Computed values

Compound; Case; Functional; Remark; Initial-state In 1s binding-energy shift (relative to its element's mean in the defect-free film) [eV]; Initial-state In 1s binding-energy shift (relative to the same atom without the defect) [eV]
amorphous InGaZnO_x (In/Ga/Zn molar ratio 3/2/1); "In atom (bonded to 5 O; to 6 O without the defect; 3.96 Å from the defect) at an O vacancy (charge 0; the missing O was bonded to 4 In; nearest metals In at 1.7 Å, In at 2.1 Å, In at 2.1 Å, In at 2.3 Å and Ga at 3.3 Å)"; r2SCAN; "not checked against measurements; a learned potential made the glass; with the core hole its sign may differ"; -0.13; 0.07